Computed values

GGA-PBEsol predicts that rutile-type TiO<sub>2</sub> with 1 substitutional Be on the Ti sublattice and 1 vacancy on the O sublattice per 12-formula-unit cell (configuration: lowest energy found, geometry: stress-free, space group: P1, axes: ideal rutile with a ≤ b, single domain, 0 K, fixed strain) (remark: the same calculation in r2SCAN+rVV10 missed its lab check; a very soft mode makes the permittivity uncertain along one axis; the cell is polar, so this may be a frozen ferroelectric's response; undoped rutile TiO2 comes out much too soft) has an average total (electronic + ionic) dielectric constant of 151, a static dielectric constant along a of 98.1, a static ε<sub>r</sub> along b of 95.0 and a static k value in the c direction of 260. PBE0-D3(BJ) predicts that the gas-phase reaction BCl2(OiPr) → BCl(OiPr) + Cl has an initial-state B-Cl bond length for the ligand that is lost of 1.765 Å, a total Wiberg-Mayer bond order to the leaving ligand of 1.12, a compliance-based force constant of the bond that breaks of 320 N/m, a QTAIM charge of the leaving ligand in the reactant of -0.71 e and a vertical electronic dissociation energy (unrelaxed fragments) of 505 kJ mol⁻¹. transition-state theory on r2SCAN+rVV10 gives tricarbonyl(trimethylenemethane)ruthenium adsorbed on a full inhibitor layer of trimethoxy(propyl)silane (bound by Si(nPr)(OMe)3 → SiC6H15O3* + ½ H2; 1.9 per nm²) on bare (0001) face of ruthenium (simulation cell cross-section 1.57 nm²) (remark: not checked against measurements; with estimated vibrations) a log10 of the rate coefficient for molecular desorption in s⁻¹ at 150 °C of 12.3. LDA on rescaled PBEsol geometries predicts that the open [11-2] step on the (111) surface of Al (aluminum) [Fm-3m] (vicinal model: unreconstructed (243), single-height steps, terrace width = 8.5 Å) (remark: such dipoles came out smaller than the few measured ones) has a step dipole moment per repeat unit (positive when it reduces the work function) of -0.091 D. HSE06-D3(BJ)//r2SCAN+rVV10 gives the reaction N-H* + SiH2Cl2 → N-SiH2Cl* + HCl (first ligand exchange) on NH<sub>2</sub>/NH-terminated β-Si<sub>3</sub>N<sub>4</sub>(0001) (6.0 NH<sub>2</sub> nm⁻², 6.0 NH nm⁻²) (periodic surface cell, 1.50 nm²) (remark: r2SCAN+rVV10 missed its lab check on barriers; the saddle may be that of another motion) a forward reaction barrier from the adsorbed state of 0.36 eV, a transition-state energy relative to the separated reactants of -0.35 eV, an energy barrier of the reverse surface reaction, from adsorbed products of 0.43 eV and an overall barrier height, largest energy difference between any state and a later, higher one, counting desorption of 0.72 eV. HSE06 predicts that wurtzite AlN co-doped with Zn (25% of cation sites) and W (8.33% of cation sites) (0 GPa, Al<sub>32</sub>Zn<sub>12</sub>W<sub>4</sub>N<sub>48</sub> quasirandom supercell, single configuration, one polar domain) (remark: not checked against measurements) has a C11 of 308 GPa, a C12 of 120 GPa, a C13 of 101 GPa, a C33 of 301 GPa and a C44 of 89 GPa. scalar-relativistic r2SCAN predicts that a free pair of neutral bromine and bismuth atoms (lowest electronic state found, unrestricted calculation) has a twice the total spin projection (2S_z) at 0.8 Å of 2, a twice the total spin projection (2S_z) at 0.9 Å of 2, a twice the total spin projection (2S_z) at 1 Å of 2, a twice the total spin projection (2S_z) at 1.1 Å of 2, a twice the total spin projection (2S_z) at 1.2 Å of 2 and a twice the total spin projection (2S_z) at 1.3 Å of 2. r²SCAN gives a vacancy of O next to a vacancy of Si in alpha-quartz SiO2 [P3221] (charge -2) (remark: such values missed their lab check; the frozen core may make Si's shifts 10 to 20% too large) an initial-state Si 2p core-level binding energy shift relative to the pristine crystal for an atom 1.0 Å from the defect center of -1.17 eV, an initial-state Si 2p core-level binding energy shift relative to the pristine crystal for an atom 2.3 Å from the defect center of -1.02 eV, an initial-state Si 2p core-level binding energy shift relative to the pristine crystal for an atom 3.8 Å from the defect center of -3.04 eV, an initial-state Si 2p core-level binding energy shift relative to the pristine crystal for an atom 4.0 Å from the defect center of -0.45 eV, an initial-state Si 2p core-level binding energy shift relative to the pristine crystal for an atom 4.9 Å from the defect center of -0.74 eV and an initial-state Si 2p core-level binding energy shift relative to the pristine crystal for an atom 6.2 Å from the defect center of -0.86 eV. ωB97X-D3(BJ) predicts that gaseous RuCp(allyl) (name: (allyl)(cyclopentadienyl)ruthenium) has a shortest central atom–ligand distance d(Ru–C) of 2.093 Å, a longest center-to-ligand Ru–C distance of 2.200 Å and a Cp-Ru-allyl angle of 150 degrees. r²SCAN gives an In atom (bonded to 6 O at 2.09 to 2.52 Å) in amorphous phase of In-Ga-Zn-O with 2:1:2 cation stoichiometry (pristine structure from quench run 4) (remark: such values missed their lab check, which had only other elements; a learned potential made the glass) an indium-115 quadrupolar coupling C_Q of 337 MHz and an asymmetry parameter η of the electric field gradient tensor of 0.74. rev-vdW-DF2 gives a layer of adsorbed SiH<sub>3</sub> on Ni/Si-terminated NiSi(010) (lattice parameters b < a < c) (cell cross-section 1.16 nm^2) a Φ at 3.5 adsorbates per nm² of 4.65 eV, a Bader net charge per adsorbed species (mean) at 3.5/nm² of -0.03 e, a Φ at 4.3 adsorbates per nm² of 4.54 eV, a Bader net charge per adsorbed species (mean) at 4.3/nm² of -0.09 e, a Φ at 5.2 adsorbates per nm² of 4.61 eV and a Bader net charge per adsorbed species (mean) at 5.2/nm² of -0.08 e. r2SCAN+rVV10 predicts that Pmn21-HfO<sub>2</sub> (polar orthorhombic) as a freestanding (100) slab 12 cation layers thick (bare slab, Miller indices for a 3.4 × 5.1 × 3.8 Å cell) (remark: not checked against measurements) has a tensile (+) or compressive (−) surface stress along the cell's 5.13 Å axis of -0.26 N/m, a τ<sub>⊥</sub> (surface stress normal to the 5.13 Å cell edge, tension positive) of 3.60 N/m and a magnitude of the surface shear stress along the 5.13 Å cell edge of 0.03 N/m. harmonic transition-state theory on RPBE//rev-vdW-DF2 gives C<sub>2</sub>H<sub>6</sub>(ads) → 2 CH<sub>3</sub>(ads) on RhAl(110) with Al/Rh termination (remark: the reactant is unbound in this method, so this means little) a base-10 logarithm of the forward reaction rate constant in s⁻¹ at 200 °C of -16.9, a base-10 logarithm of the forward reaction rate constant in s⁻¹ at 300 °C of -11.9 and a base-10 logarithm of the forward reaction rate constant in s⁻¹ at 400 °C of -8.5. r2SCAN+rVV10 gives the reaction C5H7O2* + H2O → Hacac + OH* at a full inhibitor layer of acetylacetone (enol) (bound by Hacac → C5H7O2* + ½ H2; 3.3 per nm²) on bare (110) face of molybdenum (simulation cell cross-section 1.54 nm²) (remark: this method missed its lab check on layers' densities and losses; the reference surface relaxed to a lower form) an energy of the adsorbed products relative to the separated reactants of -0.01 eV, a net reaction energy with reactants and products at infinite separation of 1.75 eV, an overall reaction energy, separated reactants to separated products (annealed surface) of 1.03 eV and a by-product desorption energy of 1.76 eV. r²SCAN predicts that an In atom (bonded to 6 O; 3.76 Å from the defect) at interstitial H (charge -1; as a hydroxyl; nearest metals In at 2.6 Å, In at 2.6 Å, In at 2.8 Å, In at 2.9 Å and In at 3.0 Å) in amorphous-phase In<sub>2</sub>O<sub>3</sub> (remark: such values missed their lab check, which had only other elements; a learned potential made the glass; it may ionize in a larger cell; metals trap two of the electrons, and in HSE06 such forms are almost never as stable as charge +1; includes a lasting rearrangement of the glass) has an indium-115 quadrupolar coupling C_Q of 216 MHz and an asymmetry parameter η of the electric field gradient tensor of 0.24. r²SCAN predicts that a C<sub>Al</sub> center in sapphire (aluminum oxide) (charge +1, C3 symmetry, atom: the defect's C, with 3 O as neighbours) has an on-site IFC along the stiffest principal axis (rest of the lattice fixed) of 67.0 eV/Å², a second-largest eigenvalue of the single-atom Hessian (all other atoms frozen) of 66.8 eV/Å² and an on-site force constant along the softest direction (all other atoms fixed) of 22.8 eV/Å². LAK on r2SCAN geometries gives the amorphous phase of In-Ga-Zn-O with 4:2:3 cation stoichiometry (defects: none) (remark: such values missed their lab check; a learned potential made the glass) an average absolute oxygen-17 quadrupole coupling constant C_Q (mean of 6 quenched samples) of 3.22 MHz, a mean absolute C_Q(¹⁷O), min. of 6 quenched samples of 3.11 MHz, an upper end of the range of mean ¹⁷O C_Q magnitudes across 6 quenched samples of 3.38 MHz, a scatter (1σ) of the mean size of the quadrupole coupling C_Q of ¹⁷O (over 6 quenched samples) of 0.10 MHz, a mean size of the quadrupole coupling C_Q of ⁶⁷Zn (mean over 6 quenched samples) of 21.9 MHz and a mean size of the quadrupole coupling C_Q of ⁶⁷Zn (lowest of 6 quenched samples) of 19.9 MHz. GGA-PBEsol predicts that t-Hf<sub>0.5</sub>Zr<sub>0.5</sub>O<sub>2</sub>:Sc (P42/nmc) with 6.25% Sc on the cation sublattice and 1.56% charge-compensating V_O on the O sublattice (ε<sub>xx</sub> = ε<sub>yy</sub> = +3% referred to the polar phase's (111) plane, this phase's own lowest-energy orientation, one SQS realization, Hf<sub>15</sub>Zr<sub>15</sub>Sc<sub>2</sub>O<sub>63</sub>) (remark: the same calculation in r2SCAN+rVV10 missed its lab check; the tetragonal cell is distorted, and is tetragonal only on average) has a direction-averaged clamped-strain static permittivity of 29.3, a clamped static out-of-plane κ for a fourfold axis about 55° to the film normal of 24.6, a smallest principal component of the clamped static dielectric tensor of 21.7, a middle principal static relative permittivity at fixed strain of 28.2 and a largest principal static dielectric constant at fixed strain of 37.9. HSE06 gives a B<sub>i</sub> center in 4H-silicon carbide [P6<sub>3</sub>mc] (4H polytype, charge 0, spin 1/2, about Cs symmetry, nucleus: C with 4 Si at 1.84 to 1.91 Å, 2.63 Å from the atom with the most spin, mean of 2 alike) (remark: this charge is never the stable one) a carbon-13 contact hyperfine coupling of 20.2 MHz, a dipolar ¹³C hyperfine coupling constant T (A∥ = a<sub>iso</sub> + 2T) of 2.81 MHz, a site spin magnetisation (Voronoi-cell integration) of 0.028 electrons, a N<sub>s</sub>↑ − N<sub>s</sub>↓ in the atom's PAW sphere of 0.003 electrons and a p-orbital spin population in the atom's PAW sphere of 0.013 electrons. r2SCAN+rVV10 predicts that a rearranged form of hydroxylated hexagonal La2O3(0001), with OH, after adsorbing 5.0 HF per nm² (1.20 nm² cell) (remark: a rebuilt layer, which a real surface needn't reach) has a valence band edge of the top half of the slab, referenced to the vacuum level of -5.82 eV and a lowest unoccupied state in the upper half of the slab, referenced to the vacuum level of -1.05 eV. PBEsol + Boltzmann transport with a constant relaxation time predicts that Zr5Sn3Se [P63/mcm] (r2SCAN structure) (remark: the same calculation in r2SCAN missed its lab check on Hall coefficients for a constant mean free path; the mean Hall coefficient's sign depends on the scattering that is assumed; so anisotropic that a polycrystal's value can lie far from the mean) has an ordinary Hall coefficient for B ∥ a and ω<sub>cτ</sub> ≪ 1 at 295 K (R<sub>H</sub> < 0 for electrons) of 9.39 ×10⁻¹⁰ m³/C, a low-field ordinary Hall coefficient R<sub>H</sub> at 295 K for B ∥ c of -2.49 ×10⁻¹⁰ m³/C and an ordinary Hall coefficient R<sub>0</sub> in the weak-field limit at 295 K, averaged over directions (negative for electron-like carriers) of 5.43 ×10⁻¹⁰ m³/C. a collision-limit estimate on PBE0-D3(BJ) predicts that the gas-phase reaction B(NH2)(NMe2)2 → B(NMe2)2 + NH2 (remark: not checked against measurements) has an upper-limit estimate of log10(k<sub>∞</sub> / s⁻¹) at T = 200 °C of -36.1, an upper-limit estimate of log10(k<sub>∞</sub> / s⁻¹) at T = 300 °C of -26.5 and an upper-limit estimate of log10(k<sub>∞</sub> / s⁻¹) at T = 400 °C of -19.8. HISS predicts that interstitial oxygen in amorphous indium zinc oxide (In:Zn = 5:1) (at a site where it rests at charge 0 as a peroxide ion, with O bonded to In at 2.24 Å, In at 2.26 Å, In at 2.48 Å, and O bonded to Zn at 1.99 Å, In at 2.16 Å, In at 2.47 Å) (remark: a learned potential made the glass; not checked against measurements, and a related check on crystals missed; one site in one model) has a (2−/0) CTL below the CBM of 0.93 eV and a (2−/0) CTL above the VBM of 1.89 eV. PBE0-D3(BJ)/SMD//B3LYP-D4 with no outer waters predicts that the aqueous conversion of [Cu(H3SiO4)(H2O)] (linear, singlet, ligand bound by 1 O, protonated at O ×3) to [Cu(H3SiO4)(H2O)2] (T-shaped, singlet, ligand bound by 1 OH, protonated at O ×2 and coordinated O) (balanced by liquid water; ligand, in any protonation state: silicate) (remark: not checked against measurements) has a ΔG° at 25 °C of 33.1 kJ mol⁻¹. RPBE//rev-vdW-DF2 predicts that the reaction SiI<sub>2</sub>OH* → SiIOH* + I* on Ru/Si-terminated CsCl-type RuSi(110) has a transition-state energy relative to the adsorbed reactant of 0.20 eV. r2SCAN+rVV10 gives the reaction EtOH → C2H5O* + H* (by C-H scission, with further changes of bonds; EtOH = ethanol) on bare C54-TiSi2(001) (1.57 nm² cell) (remark: not checked against measurements; other bonds change too; the slab has a lower form) an energy of the adsorbed products relative to the separated reactants of -0.27 eV. scalar-relativistic LDA predicts that a free pair of neutral argon and bismuth atoms (most stable electronic state found, E = 0 for the dissociated atoms) (remark: not checked against measurements; lacks spin-orbit coupling, which matters here) has a pair potential V(r) at r = 1.6 Å of 19.96 eV, a pair potential V(r) at r = 1.8 Å of 9.478 eV, a pair potential V(r) at r = 2 Å of 4.578 eV, a pair potential V(r) at r = 2.2 Å of 2.346 eV, a pair potential V(r) at r = 2.4 Å of 1.393 eV and a pair potential V(r) at r = 2.6 Å of 0.886 eV. r2SCAN+rVV10 predicts that the 180° domain wall on the (10-10) plane in wurtzite AgI (IDB* in the zigzag configuration) (remark: not checked against measurements; sensitive to the k-mesh; a lower form on the path isn't counted) has a domain wall energy per unit area of -48.5 mJ/m². HSE06 on r2SCAN geometries predicts that a Ga atom (bonded to 4 O; 3.41 Å from the defect) at an O vacancy holding one H (charge +1; as H on metal; the missing O was bonded to 1 In and 2 Ga; nearest metals Ga at 1.8 Å, In at 1.9 Å, Ga at 2.2 Å, Ga at 3.6 Å and Ga at 3.7 Å) in amorphous phase of In-Ga-Zn-O with 1:2:1 cation stoichiometry (remark: such values missed their lab check; a learned potential made the glass; includes a lasting rearrangement of the glass) has a ⁷¹Ga quadrupolar coupling constant C_Q of 17.5 MHz. B2GP-PLYP-D3(BJ)//ωB97X-D3(BJ) gives the gas-phase ion-pair formation e⁻ + SiFI2 → SiFI⁺ + I⁻ + e⁻ (remark: not checked against measurements) a thermochemical threshold at 0 K of 7.88 eV. optB88-vdW//rev-vdW-DF2 gives the (100) face of CoSi<sub>2</sub> (cobalt disilicide) [Fm-3m] (outer planes as cut: Si2/Co/Si2/Co at depths of 0.0/1.3/2.7/4.0 Å) (remark: not checked against measurements) a surface energy (at mid-range chemical potentials) of 2.0 J m-2. RPBE ΔSCF on r2SCAN+rVV10 geometries predicts that a Mo atom (bonded to 2 O and 2 Cl, and to O of the surface) of intact adsorbed MoO2Cl2 on Ir(111) surface with a 1/4 ML (2×2) oxygen overlayer in fcc hollow sites (adsorbate coverage of 0.98 per nm²) (remark: its lab check passed, but had no case like this; its calibration, in a metal, may not carry over; a bond of the surface opens; less sure for a transition metal in a compound) has a Mo 3d5/2 core-level binding energy relative to E<sub>F</sub> (calibrated against one experimental peak) of 230.00 eV.